DFT results

At the DD-RSH-CAM level, a Fe interstitial (Fe_i) in galena (lead monosulfide) (space group No. 225) (remark: this charge state isn't settled) shows a shortest Fe–S separation, defect charge +2 of 2.41 Å.